Simulation summary

Crystal  Symmetry  Case  Theory  Result
KLaO2  R3m  -  r2SCAN meta-GGA  electron band mass 0.54 m_e
SiGe  P-4m2  uniaxial strain ∥ [100]: +2%  GFN1-xTB (tight binding)  elastic strain energy 2.874 meV per atom; axial stress under uniaxial loading (tensile positive) 1.947 GPa
Cd2ScGe  P4/mmm  lattice fixed to that of Mg2ScGe  r2SCAN meta-GGA  ρλ along the c-axis 16.05 10⁻¹⁶ Ω m²
KTaAs2  I-42d  -0.8% isotropic strain within the (001) plane  PET-OMat-S (machine-learned potential)  lowest zone-center optical phonon frequency (negative if imaginary) 27.90 cm^-1